formula  case  method  average length of the bonds undergoing the stretching vibration [Å]
α-cristobalite SiO2(101) slab bearing 4.9 single silanols (≡Si-OH) per square nanometer of surface  band of the symmetric Ru-C stretch of C bonded to O and Ru (one mode per cell) at the reacting site before the step O-Ru(C5H5)(CO)2* + H2O → O-Ru(OH)(CO)2* + CpH (earlier: RuCpEt(CO)2 binds at O-H and loses Et as C2H6), computational cell 1.6 nm² in area  rev-vdW-DF2  1.876